Simulation summary

entrance-channel complex of the gas-phase SnCl<sub>4</sub> + CH<sub>3</sub>OH → Sn(CH<sub>3</sub>O)Cl<sub>3</sub> + HCl protolysis, total electron spin 0 by ωB97X-D3(BJ) => H-Cl internuclear distance for the bond formed in going from reactants to products 2.69 Å, Mayer bond order (MBO) of the H–Cl bond created during the reaction 0.00
gas-phase protonolysis TS for WCl<sub>5</sub> + HI → WCl<sub>4</sub>I + HCl, doublet pathway by ωB97X-D3(BJ) => d(H–Cl) of the forming bond 1.68 Å, H–Cl Mayer bond order (forming bond) 0.33
saddle point of the gas-phase HCl + Si(NH<sub>2</sub>)<sub>4</sub> → NH<sub>3</sub> + SiCl(NH<sub>2</sub>)<sub>3</sub> reaction, singlet path, step 1 of 2; second reactant: a molecular model of an amino group; surface modeled: silicon nitride by ωB97X-D3(BJ) => H-Cl internuclear distance for the bond broken in going from reactants to products 1.46 Å, H-Cl Mayer bond order (bond broken by the reaction) 0.68, Si-N internuclear distance for the bond broken in going from reactants to products 1.78 Å, Si-N Mayer bond order (bond broken by the reaction) 0.96, H-N internuclear distance for the bond formed in going from reactants to products 1.41 Å, Mayer bond order (MBO) of the H–N bond created during the reaction 0.31
protonolysis intermediate (RhCl(PF3)2 + N2H4 → Rh(NH2NH)(PF3)2 + HCl, gas phase), singlet, whose only reacting bonds are the old H-N and the new Rh-N by ωB97X-D3(BJ) => H-Cl internuclear distance for the bond formed in going from reactants to products 2.00 Å, Mayer bond order (MBO) of the H–Cl bond created during the reaction 0.26
gas-phase reaction CH3C(O)OH + SiCl(OSiH3)3 → HCl + Si(OSiH3)3(OC(O)(CH3)), second reactant: a molecular model of a chloride; surface modeled: silica by ωB97X-D3(BJ) => r(H–Cl) for the bond formed in the first product 1.28 Å, Mayer bond order of the new H-Cl bond in the first product 0.99, length of the newly formed Si–O bond in the second product 1.68 Å, second-product Mayer bond order for the newly created Si–O bond 1.11, Hirshfeld partial charge on Si at the reaction center of the second product 0.62 e
gas-phase addition Nb((CH3)3CN)(N(CH3)2)3 + HCl → Nb((CH3)3CNH)(N(CH3)2)3Cl by ωB97X-D3(BJ) => distance in the product between the formerly bonded H and Cl atoms 2.51 Å, H–Cl Mayer bond order in the product (broken bond) 0.00, new Nb–Cl bond length in the product 2.50 Å, Mayer bond order of the new Nb-Cl bond in the product 0.97, new H–N bond length in the product 1.01 Å, Mayer bond order of the new H-N bond in the product 0.91
gas-phase protonolysis TS for BCl<sub>3</sub> + H<sub>2</sub>O<sub>2</sub> → BCl<sub>2</sub>OOH + HCl, singlet pathway by ωB97X-D3(BJ) => d(H–Cl) of the forming bond 1.50 Å, H–Cl Mayer bond order (forming bond) 0.57
pre-reactive complex for the silylation reaction MoCl<sub>4</sub> + SiHCl<sub>3</sub> → Mo(SiCl<sub>3</sub>)Cl<sub>3</sub> + HCl in the gas phase, triplet state by ωB97X-D3(BJ) => H-Cl internuclear distance for the bond formed in going from reactants to products 3.07 Å, Mayer bond order (MBO) of the H–Cl bond created during the reaction 0.00
the gas-phase reaction HCl + Si(OCH3)(OSiH3)3 → Si(OH)(OSiH3)3 + CH3Cl, second reactant: a molecular model of a methoxy group; surface modeled: silica by ωB97X-D3(BJ) => H–Cl bond distance (reacting bond, first reactant) 1.28 Å, Mayer bond order (MBO) of the reactive H–Cl bond in the first reactant 0.99, reacting C-O bond distance in reactant 2 1.42 Å, second-reactant Mayer bond order for the C–O bond that undergoes reaction 0.87, carbon partial charge in reactant 2 (Hirshfeld scheme) -0.02 e
gas-phase protonolysis TS for ZnCl<sub>2</sub> + HI → ZnClI + HCl, singlet pathway by ωB97X-D3(BJ) => d(H–Cl) of the forming bond 1.70 Å, H–Cl Mayer bond order (forming bond) 0.32
reactant complex for WCl<sub>5</sub> + B(OH)(OSiH<sub>3</sub>)<sub>2</sub> → W(OB(OSiH<sub>3</sub>)<sub>2</sub>)Cl<sub>4</sub> + HCl in the gas phase, doublet; second reactant: a molecular model of boron's hydroxyl; surface modeled: silica by ωB97X-D3(BJ) => H-Cl internuclear distance for the bond formed in going from reactants to products 2.82 Å, Mayer bond order (MBO) of the H–Cl bond created during the reaction 0.00
gas-phase protonolysis TS for RhCl(CO)<sub>2</sub> + N<sub>2</sub>H<sub>4</sub> → Rh(NH<sub>2</sub>NH)(CO)<sub>2</sub> + HCl, step 1 of 2 along the singlet reaction coordinate by ωB97X-D3(BJ) => H-Cl internuclear distance for the bond formed in going from reactants to products 2.11 Å, Mayer bond order (MBO) of the H–Cl bond created during the reaction 0.19
gas-phase protonolysis TS for SnCl<sub>4</sub> + CH<sub>3</sub>OH → Sn(CH<sub>3</sub>O)Cl<sub>3</sub> + HCl, singlet pathway by ωB97X-D3(BJ) => d(H–Cl) of the forming bond 1.44 Å, H–Cl Mayer bond order (forming bond) 0.67
the transition state of the gas-phase addition MoOF4 + HCl → Mo(OH)ClF4, singlet path by ωB97X-D3(BJ) => breaking hydrogen–chlorine bond distance 1.56 Å, Mayer bond order of the scissile hydrogen–chlorine bond 0.48, d(Mo–Cl) of the forming bond 2.57 Å, Mo–Cl Mayer bond order (forming bond) 0.69, d(H–O) of the forming bond 1.21 Å, H–O Mayer bond order (forming bond) 0.43
gas-phase protonolysis TS for RhCl(CO)<sub>2</sub> + H<sub>2</sub>O<sub>2</sub> → Rh(OOH)(CO)<sub>2</sub> + HCl, singlet pathway by ωB97X-D3(BJ) => d(H–Cl) of the forming bond 1.31 Å, H–Cl Mayer bond order (forming bond) 0.89
the transition state of the gas-phase protolysis BCl3 + HN(CH3)2 → BCl2N(CH3)2 + HCl, singlet path by ωB97X-D3(BJ) => d(H–Cl) of the forming bond 1.67 Å, H–Cl Mayer bond order (forming bond) 0.50
gas-phase protonolysis TS for SiHCl<sub>3</sub> + HCOOH → SiHCl<sub>2</sub>OCHO + HCl, singlet pathway by ωB97X-D3(BJ) => d(H–Cl) of the forming bond 1.91 Å, H–Cl Mayer bond order (forming bond) 0.23
reactant complex for WCl<sub>5</sub> + Si(OH)(OSiH<sub>3</sub>)<sub>3</sub> → W(OSi(OSiH<sub>3</sub>)<sub>3</sub>)Cl<sub>4</sub> + HCl in the gas phase, doublet; second reactant: a molecular model of a lone silanol; surface modeled: silica by ωB97X-D3(BJ) => H-Cl internuclear distance for the bond formed in going from reactants to products 2.71 Å, Mayer bond order (MBO) of the H–Cl bond created during the reaction 0.02
gas-phase protonolysis TS for InCl<sub>3</sub> + HI → InCl<sub>2</sub>I + HCl, singlet pathway by ωB97X-D3(BJ) => d(H–Cl) of the forming bond 1.73 Å, H–Cl Mayer bond order (forming bond) 0.30
complex formed between HfCl<sub>4</sub> and SiH<sub>3</sub>OH in the gas phase before they react to yield Hf(OSiH<sub>3</sub>)Cl<sub>3</sub> and HCl, singlet; second reactant: a molecular model of a lone silanol, in its smallest model; surface modeled: silica by ωB97X-D3(BJ) => H-Cl internuclear distance for the bond formed in going from reactants to products 2.61 Å, Mayer bond order (MBO) of the H–Cl bond created during the reaction 0.03
the reactant complex of the gas-phase reaction HfCl4 + C6H5OH → Hf(OC6H5)Cl3 + HCl, singlet; second reactant: a molecular model of a phenolic hydroxyl; surface modeled: an oxidised carbon mask, or a resist by ωB97X-D3(BJ) => H-Cl internuclear distance for the bond formed in going from reactants to products 2.51 Å, Mayer bond order (MBO) of the H–Cl bond created during the reaction 0.03
reactant complex of the gas-phase reaction HfCpCl3 + SiH3NHSiH3 → Hf(N(SiH3)2)CpCl2 + HCl, singlet; second reactant: a molecular model of an imide bridge; surface modeled: silicon nitride by ωB97X-D3(BJ) => H-Cl internuclear distance for the bond formed in going from reactants to products 2.55 Å, Mayer bond order (MBO) of the H–Cl bond created during the reaction 0.00
TS for gas-phase protolytic ligand exchange between TaCl<sub>5</sub> and HN(CH<sub>3</sub>)<sub>2</sub> forming Ta(N(CH<sub>3</sub>)<sub>2</sub>)Cl<sub>4</sub> with release of HCl, singlet pathway by ωB97X-D3(BJ) => d(H–Cl) of the forming bond 1.38 Å, H–Cl Mayer bond order (forming bond) 0.75